Relaxed structures from a DFT study of Mn on In's site at the In core of the 90° Shockley partial in InP (F-43m)

They can include metastable forms and reference structures, such as a clean host or a free molecule. Learned potentials proposed many of the starting structures, and made any amorphous part.

The defect in the dipole's cell (In287MnP288, charge +2, net moment 4 μB), relaxed in r2SCAN:
576
Lattice="20.4103 -20.5032 0.021 22.9027 20.5032 -0.0398 0 0 16.707" pbc="T T T"
P 11.419 -10.679 0.019
In 21.091 -9.825 0.004
P 21.137 -7.264 0.006
P 28.305 -7.259 0.005
In 8.966 -6.381 0.009
In 23.547 -6.4 0.004
In 30.704 -6.422 0.027
P 30.783 -3.858 0.012
P 37.701 -3.923 -0.002
P 8.887 -3.811 0.005
P 23.69 -3.839 0
In 18.92 -2.991 0
In 26.097 -2.959 -0.007
P 3.624 -0.438 0.01
In 8.368 0.493 0.042
P 36.886 2.935 -0.011
P 22.054 2.986 -0.009
P 14.948 3.14 0
In 17.366 3.898 0.005
In 24.478 3.863 -0.012
P 17.429 6.44 0.012
P 24.594 6.419 -0.005
P 31.883 6.353 0.037
In 34.308 7.24 -0.01
In 12.671 7.289 -0.008
In 19.829 7.281 0
In 27.017 7.263 -0.001
P 12.656 9.821 -0.003
P 19.842 9.832 0.006
P 27.056 9.826 -0.008
In 15.053 10.646 0.039
In 22.24 10.693 -0.009
In 29.476 10.679 0.004
P 29.453 13.248 -0.019
P 22.192 13.252 -0.017
In 17.4 14.034 -0.003
In 24.597 14.103 -0.024
In 31.865 3.774 0.112
P 15.012 13.19 0.092
In 14.615 0.634 0.172
In 33.187 -3.082 0.29
P 33.936 -0.612 0.901
P 36.011 -0.626 1.737
In 11.941 0.631 1.748
In 12.676 -6.344 2.042
P 12.757 -3.761 1.966
P 30.042 -0.496 2.008
In 25.366 0.445 1.992
In 40.875 0.449 2.018
In 6.76 3.92 2.048
In 23.238 17.512 2.039
P 22.882 20.062 2.006
P 17.641 -17.507 2.079
In 20.05 -16.648 2.081
P 19.921 -14.096 2.086
P 27.09 -14.045 2.07
In 15.032 -13.272 2.094
In 22.325 -13.24 2.085
P 15.038 -10.691 2.091
P 22.29 -10.684 2.088
P 29.451 -10.656 2.087
In 31.862 -9.878 2.099
In 10.214 -9.785 2.112
In 17.464 -9.828 2.094
In 24.687 -9.819 2.089
P 17.515 -7.258 2.1
P 24.721 -7.265 2.09
P 31.847 -7.345 2.099
P 10.232 -7.194 2.099
In 19.943 -6.408 2.095
In 27.119 -6.416 2.088
P 27.223 -3.86 2.08
P 5.245 -3.817 2.1
P 20.09 -3.844 2.099
In 36.518 -3.138 2.101
In 15.265 -2.969 2.071
In 22.518 -2.971 2.084
In 29.62 -3.036 2.096
In 7.665 -2.921 2.12
P 15.821 -0.449 2.135
P 22.915 -0.427 2.056
In 4.834 0.44 2.098
In 18.233 0.44 2.095
P 4.412 2.979 2.062
P 18.489 2.987 2.092
P 25.697 2.99 2.063
P 11.428 3.095 2.059
In 35.548 3.714 2.076
In 28.156 3.82 2.072
In 20.895 3.857 2.085
In 13.802 3.978 2.104
P 35.511 6.311 2.065
P 21 6.412 2.09
P 28.238 6.387 2.08
P 13.845 6.5 2.1
In 30.674 7.228 2.129
In 9.063 7.314 2.05
In 16.256 7.28 2.106
In 23.404 7.28 2.086
P 16.252 9.82 2.122
P 23.439 9.84 2.082
P 30.704 9.811 2.092
In 18.644 10.67 2.096
In 25.85 10.695 2.08
P 18.594 13.221 2.094
P 25.821 13.259 2.068
In 20.98 14.089 2.074
In 28.237 14.119 2.072
P 20.851 16.646 2.052
In 34.23 -6.528 2.227
P 7.304 -0.368 2.182
P 33.034 2.881 2.249
P 34.169 -3.992 2.413
In 32.348 0.415 2.649
P 12.388 -0.478 3.986
P 39.583 -0.435 4.036
In 28.816 0.427 4.04
In 37.097 0.427 3.983
In 11.627 -2.948 4.114
P 3.563 -0.448 4.123
P 26.424 -0.438 4.134
In 1.151 0.435 4.123
P 36.86 2.969 4.144
P 7.884 3.107 4.144
In 39.299 3.838 4.122
P 10.259 6.512 4.136
P 24.448 16.647 4.133
In 19.646 17.528 4.127
P 21.238 -17.52 4.17
In 23.63 -16.655 4.171
P 16.282 -14.105 4.176
P 23.512 -14.104 4.175
In 18.702 -13.247 4.174
In 25.899 -13.237 4.175
P 11.423 -10.693 4.19
P 18.679 -10.687 4.177
P 25.856 -10.69 4.178
In 28.248 -9.852 4.177
In 13.838 -9.788 4.176
In 21.093 -9.831 4.177
P 21.138 -7.271 4.179
P 28.248 -7.316 4.181
P 13.866 -7.202 4.164
In 30.661 -6.582 4.193
In 16.313 -6.377 4.187
In 23.544 -6.403 4.177
In 9.029 -6.266 4.189
P 30.64 -4.061 4.169
P 37.711 -3.898 4.202
P 16.428 -3.805 4.2
P 23.679 -3.846 4.173
P 9.06 -3.651 4.188
In 3.945 -2.995 4.171
In 18.897 -2.973 4.185
In 26.086 -2.986 4.166
P 19.311 -0.433 4.226
In 21.758 0.437 4.172
P 29.35 2.944 4.184
P 14.937 2.991 4.155
P 22.073 2.985 4.168
In 17.33 3.851 4.185
In 24.496 3.854 4.156
In 10.254 3.984 4.164
P 31.878 6.344 4.241
P 17.413 6.402 4.191
P 24.61 6.416 4.166
In 34.31 7.223 4.16
In 12.658 7.315 4.188
In 19.812 7.258 4.18
In 27.032 7.273 4.165
P 12.646 9.847 4.183
P 19.832 9.811 4.18
P 27.078 9.843 4.163
In 15.057 10.628 4.218
In 22.229 10.679 4.171
In 29.501 10.716 4.172
P 22.181 13.236 4.161
P 29.51 13.301 4.154
In 17.401 14.05 4.188
In 24.582 14.09 4.152
In 14.755 0.436 4.268
In 8.383 0.592 4.339
In 31.848 3.765 4.332
P 15.032 13.164 4.268
In 32.926 -3.118 4.492
P 32.247 -0.63 5.13
In 10.843 0.602 5.674
P 30.167 -0.628 5.951
P 36.133 -0.499 6.131
In 40.824 0.433 6.131
P 5.203 -3.859 6.248
In 29.581 -3.122 6.243
In 7.608 -2.94 6.247
P 6.989 -0.446 6.238
In 25.328 0.458 6.25
P 4.383 2.983 6.247
P 11.441 3.045 6.19
In 28.12 3.849 6.245
In 6.745 3.902 6.246
In 9.059 7.309 6.231
P 25.803 13.235 6.239
In 20.976 14.093 6.246
In 28.217 14.087 6.234
P 20.838 16.652 6.22
In 23.225 17.517 6.216
P 22.858 20.069 6.162
P 17.609 -17.518 6.255
In 20.024 -16.659 6.257
P 19.908 -14.104 6.266
P 27.085 -14.057 6.274
In 15.076 -13.228 6.268
In 22.313 -13.248 6.265
P 15.056 -10.66 6.263
P 22.28 -10.691 6.269
P 29.45 -10.657 6.268
In 31.856 -9.858 6.295
In 10.217 -9.79 6.276
In 17.481 -9.817 6.266
In 24.678 -9.827 6.267
P 17.527 -7.254 6.265
P 24.707 -7.275 6.27
P 31.847 -7.323 6.304
P 10.234 -7.2 6.27
In 19.952 -6.405 6.267
In 27.108 -6.445 6.274
In 12.672 -6.326 6.274
P 27.187 -3.892 6.268
P 20.096 -3.846 6.266
P 12.742 -3.737 6.29
In 22.522 -2.976 6.264
In 36.513 -3.046 6.274
In 15.245 -2.929 6.313
P 22.909 -0.433 6.27
In 4.624 0.43 6.252
In 18.126 0.435 6.332
P 18.488 2.977 6.27
P 25.675 3 6.257
In 20.895 3.844 6.259
In 35.644 3.838 6.275
In 13.826 3.882 6.253
P 13.839 6.43 6.251
P 21 6.402 6.264
P 28.227 6.408 6.262
P 35.561 6.398 6.25
In 16.237 7.26 6.281
In 23.405 7.266 6.254
In 30.661 7.253 6.305
P 16.245 9.805 6.303
P 23.434 9.825 6.256
P 30.7 9.827 6.266
In 18.64 10.654 6.269
In 25.845 10.674 6.251
P 18.597 13.203 6.267
In 34.241 -6.519 6.371
P 33.222 2.938 6.43
P 34.194 -3.977 6.486
P 15.671 -0.393 6.463
In 33.85 0.463 6.818
P 10.549 -0.453 8.018
In 29.115 0.436 8.193
In 37.372 0.401 8.166
P 21.225 -17.522 8.35
In 23.615 -16.651 8.35
P 13.89 -7.229 8.346
P 8.856 -3.838 8.339
In 3.957 -3.006 8.339
In 26.096 -2.958 8.348
In 11.27 -2.922 8.272
P 39.765 -0.452 8.274
P 26.622 -0.429 8.262
In 1.091 0.427 8.328
In 8.176 0.425 8.287
P 36.886 2.933 8.344
P 7.944 2.987 8.301
P 29.385 2.975 8.312
P 15.006 3.097 8.348
In 39.3 3.849 8.321
In 10.289 3.936 8.264
In 24.48 3.861 8.347
P 10.256 6.469 8.303
In 34.308 7.238 8.343
In 12.66 7.274 8.332
P 12.651 9.809 8.344
P 27.051 9.817 8.346
In 22.237 10.689 8.344
P 22.182 13.246 8.336
P 29.44 13.23 8.33
In 24.585 14.092 8.326
P 24.451 16.65 8.306
In 19.646 17.495 8.318
P 16.286 -14.096 8.36
P 23.516 -14.097 8.356
In 18.704 -13.24 8.358
In 25.897 -13.201 8.351
P 11.42 -10.68 8.371
P 18.678 -10.679 8.359
P 25.878 -10.655 8.357
In 13.842 -9.805 8.358
In 21.091 -9.824 8.358
In 28.279 -9.814 8.36
P 21.137 -7.263 8.36
P 28.305 -7.262 8.363
In 8.951 -6.398 8.356
In 16.332 -6.401 8.361
In 23.545 -6.398 8.359
In 30.703 -6.422 8.381
P 30.783 -3.858 8.366
P 37.699 -3.925 8.352
P 16.473 -3.843 8.365
P 23.688 -3.836 8.355
In 18.92 -2.99 8.364
P 3.513 -0.464 8.355
P 19.317 -0.45 8.391
In 21.733 0.439 8.353
P 22.059 2.985 8.356
In 17.38 3.906 8.358
P 17.44 6.446 8.366
P 24.594 6.415 8.351
P 31.883 6.352 8.39
In 19.834 7.284 8.354
In 27.016 7.256 8.354
P 19.841 9.833 8.36
In 15.047 10.641 8.39
In 29.471 10.666 8.357
P 15.01 13.186 8.445
In 17.398 14.032 8.351
In 31.865 3.773 8.464
In 33.188 -3.083 8.643
In 14.524 0.591 8.569
P 33.939 -0.613 9.254
In 12.01 0.625 9.787
P 36.013 -0.628 10.093
P 12.728 -3.695 10.316
P 11.447 3.073 10.333
P 17.636 -17.51 10.439
In 20.044 -16.649 10.444
P 19.919 -14.096 10.445
P 27.095 -14.067 10.428
In 15.032 -13.274 10.449
In 22.321 -13.239 10.443
P 15.038 -10.693 10.447
P 22.289 -10.684 10.444
P 29.454 -10.684 10.442
In 31.86 -9.886 10.446
In 17.465 -9.831 10.45
In 24.686 -9.819 10.446
P 24.721 -7.265 10.444
P 10.235 -7.195 10.442
In 27.12 -6.417 10.444
In 12.665 -6.289 10.399
P 27.224 -3.86 10.434
P 5.207 -3.849 10.443
In 22.518 -2.972 10.441
In 29.621 -3.036 10.45
In 15.258 -2.938 10.427
P 7.156 -0.467 10.435
P 30.043 -0.496 10.36
P 22.928 -0.43 10.424
In 4.697 0.429 10.415
In 25.373 0.445 10.351
In 40.866 0.446 10.391
P 4.409 2.978 10.414
P 25.699 2.99 10.423
In 35.548 3.714 10.43
In 20.884 3.85 10.447
In 28.157 3.82 10.428
In 6.768 3.898 10.354
In 13.806 3.978 10.395
P 35.51 6.311 10.419
P 20.996 6.405 10.444
P 28.239 6.386 10.436
P 13.845 6.502 10.439
In 9.078 7.279 10.4
In 23.399 7.273 10.44
P 23.432 9.832 10.436
P 30.706 9.81 10.446
In 18.643 10.67 10.45
In 25.843 10.682 10.432
P 18.591 13.22 10.449
P 25.804 13.243 10.419
In 20.977 14.087 10.429
In 28.219 14.091 10.42
P 20.847 16.644 10.408
In 23.233 17.509 10.396
P 22.872 20.059 10.398
In 10.217 -9.784 10.462
P 31.846 -7.352 10.45
P 17.518 -7.263 10.458
In 19.944 -6.41 10.451
P 20.093 -3.849 10.459
In 36.518 -3.14 10.456
In 7.638 -3.018 10.465
P 15.793 -0.433 10.547
In 18.193 0.429 10.498
P 18.483 2.978 10.453
In 30.675 7.228 10.483
In 16.253 7.282 10.452
P 16.25 9.822 10.473
In 34.228 -6.532 10.58
P 33.034 2.881 10.603
P 34.168 -3.995 10.766
In 32.349 0.414 11.001
P 11.907 -0.278 12.274
In 37.093 0.426 12.342
P 39.578 -0.438 12.405
In 28.822 0.427 12.394
P 21.25 -17.522 12.529
In 23.642 -16.655 12.53
P 16.281 -14.108 12.531
P 23.515 -14.106 12.532
In 18.7 -13.249 12.531
In 25.903 -13.244 12.526
P 11.422 -10.69 12.544
P 18.679 -10.689 12.532
P 25.86 -10.697 12.531
In 28.254 -9.864 12.529
In 13.833 -9.778 12.524
In 21.091 -9.833 12.532
P 21.14 -7.275 12.533
P 28.25 -7.326 12.533
P 13.861 -7.189 12.505
In 30.662 -6.586 12.545
In 16.312 -6.375 12.54
In 23.545 -6.404 12.53
In 9.027 -6.293 12.532
P 30.64 -4.065 12.522
P 23.683 -3.848 12.527
P 9.059 -3.685 12.518
In 3.951 -3.006 12.527
In 18.89 -2.978 12.54
In 26.088 -2.985 12.52
In 11.592 -2.824 12.454
P 3.595 -0.452 12.531
P 26.433 -0.439 12.489
In 1.167 0.433 12.508
In 14.46 0.439 12.541
In 21.764 0.435 12.537
In 7.946 0.657 12.508
P 29.352 2.945 12.539
P 14.878 2.99 12.491
P 22.069 2.984 12.528
P 36.858 2.969 12.499
P 7.954 3.141 12.491
In 17.286 3.834 12.524
In 39.297 3.836 12.48
In 10.386 3.909 12.471
In 24.492 3.853 12.514
P 17.4 6.391 12.539
P 24.607 6.414 12.521
P 10.269 6.451 12.489
In 34.31 7.225 12.514
In 12.654 7.311 12.524
In 19.8 7.251 12.53
In 27.029 7.27 12.52
P 12.641 9.843 12.533
P 19.829 9.806 12.533
P 27.075 9.84 12.517
In 22.225 10.676 12.525
In 29.497 10.71 12.525
P 22.18 13.234 12.516
P 29.503 13.293 12.504
In 17.399 14.048 12.543
In 24.582 14.087 12.507
P 24.451 16.647 12.489
In 19.646 17.526 12.485
P 37.71 -3.901 12.557
P 16.421 -3.809 12.551
P 19.323 -0.442 12.594
P 31.878 6.345 12.596
In 15.055 10.624 12.569
P 15.03 13.161 12.622
In 31.849 3.766 12.686
In 32.926 -3.12 12.845
P 32.248 -0.632 13.482
P 30.169 -0.63 14.304
Mn 11.445 0.65 14.439
P 36.127 -0.501 14.485
In 40.834 0.435 14.493
P 22.873 20.069 14.537
P 17.616 -17.517 14.609
In 20.033 -16.66 14.614
P 19.909 -14.105 14.62
P 27.104 -14.06 14.622
In 15.074 -13.228 14.619
In 22.314 -13.249 14.621
P 15.054 -10.66 14.608
P 22.281 -10.693 14.622
P 29.458 -10.673 14.618
In 31.859 -9.861 14.649
In 10.218 -9.788 14.632
In 17.48 -9.819 14.619
In 24.678 -9.828 14.616
P 17.529 -7.258 14.615
P 24.708 -7.276 14.621
P 10.233 -7.197 14.624
In 19.953 -6.409 14.62
In 27.109 -6.446 14.623
In 12.666 -6.311 14.607
P 20.098 -3.853 14.616
P 27.188 -3.894 14.62
P 5.231 -3.838 14.608
P 12.719 -3.717 14.606
In 29.582 -3.124 14.596
In 7.662 -2.996 14.583
In 22.523 -2.98 14.616
In 36.511 -3.047 14.629
P 7.23 -0.435 14.644
P 22.926 -0.439 14.622
In 4.752 0.433 14.619
In 18.062 0.436 14.64
In 25.339 0.458 14.605
P 4.429 2.98 14.595
P 11.443 3.031 14.589
P 18.453 2.975 14.615
P 25.678 3.001 14.611
In 20.872 3.841 14.609
In 35.642 3.839 14.629
In 6.785 3.905 14.632
In 13.803 3.932 14.578
In 28.122 3.85 14.6
P 20.991 6.4 14.616
P 28.228 6.41 14.616
P 35.56 6.399 14.604
P 13.839 6.465 14.605
In 9.086 7.29 14.58
In 16.244 7.27 14.628
In 23.399 7.266 14.608
P 23.435 9.828 14.61
P 30.7 9.83 14.621
In 18.643 10.657 14.621
In 25.848 10.681 14.605
P 18.601 13.207 14.621
P 25.815 13.246 14.593
In 20.98 14.096 14.601
In 28.23 14.098 14.589
P 20.847 16.655 14.576
In 23.235 17.519 14.575
P 31.847 -7.326 14.657
In 34.24 -6.521 14.725
In 15.221 -2.937 14.654
P 15.556 -0.377 14.716
In 30.661 7.255 14.66
P 16.248 9.812 14.657
P 34.193 -3.979 14.841
P 33.221 2.939 14.784
In 33.846 0.464 15.173
P 10.789 -0.429 16.487
In 29.118 0.435 16.547
In 37.367 0.403 16.517
P 39.758 -0.453 16.622
P 26.626 -0.431 16.618
P 21.248 -17.522 16.697
In 23.64 -16.656 16.704
P 16.285 -14.094 16.711
P 23.524 -14.1 16.703
In 18.704 -13.239 16.711
In 25.902 -13.196 16.698
P 18.677 -10.678 16.712
P 25.88 -10.651 16.703
In 13.843 -9.809 16.702
In 28.281 -9.811 16.703
P 13.889 -7.234 16.676
In 16.33 -6.403 16.705
P 16.469 -3.84 16.7
In 3.986 -2.99 16.708
In 11.321 -2.955 16.652
P 19.302 -0.448 16.687
In 1.166 0.431 16.672
In 21.727 0.44 16.683
P 7.977 3.025 16.694
P 29.386 2.974 16.665
In 39.301 3.851 16.672
In 10.325 3.966 16.655
P 10.268 6.491 16.679
P 24.477 16.664 16.661
In 19.647 17.495 16.671
